Calculated properties

Within r2SCAN-D4//PBE0-D3(BJ), the gas-phase reaction TeI → Te + I (remark: spin-orbit coupling is treated only roughly) is found to have a bond dissociation enthalpy at 298 K of 186.4 kJ/mol.
Within HSE06//r2SCAN+rVV10, the reaction OH(surface) + 1/2 F2(g) → F(surface) + 1/2 O2(g) + 1/2 H2(g) on rearranged configuration of the OH-covered amorphous SiO2 surface after exchange of 4.1 OH groups per nm² for F (1.45 nm² surface cell) (remark: not checked against measurements; a rebuilt layer, which a real surface needn't reach; one patch of a glass that a learned potential made) is found to have a mean reaction energy (from zero up to this coverage) of -0.63 eV.